LiAsSe$_{2}$ (C2/m), starting from the C2/m structure; PBEsol; VRH shear modulus G 19.21 GPa; VRH Young's modulus 47.72 GPa; Poisson's ratio (Voigt–Reuss–Hill average) 0.242; longitudinal wave velocity of the polycrystalline aggregate 3.411 km s⁻¹; shear sound speed (polycrystalline) 1.991 km s⁻¹; Debye characteristic temperature from elastic data 240.1 K